DFT results

CsCl-type LuIr was studied in LDA, where its heat of formation equals -0.9 eV atom⁻¹. When LuIr (Pm-3m) is measured, the formation enthalpy is -171 kJ/mol (298 K, high temperature calorimetry).